Computed values

PbFBr, isolated sheet by GGA-PBEsol => mean electron mass 0.41 electron masses
C2N2S [Cmce], on the lattice of C2N2Se by r²SCAN+D3(BJ) => hole mass (harmonic mean over directions) 2.200 m_e
SnSr2BaO [P4/mmm] by r²SCAN => volume 29.2 Å³ per atom
HfZrSnS6 [R-3], on the lattice of HfZrSnSe6 by HSE06+D3(BJ) => theoretical band gap 1.32 eV
PbRbBr3 [R-3c] by r²SCAN+SOC => volume 39.3 Å³ per atom
KNbO3 [Pm-3m], +1% uniaxial strain along [001] by rSCAN => median energy of the optical transitions 5.519 eV
GaB3N4 [Imm2] by rev-vdW-DF2 => mean electron mass 0.58 electron masses
C2H8ZnN2O4Te2 [P21/c], at 8 GPa by revM11 => theoretical band gap 8.28 eV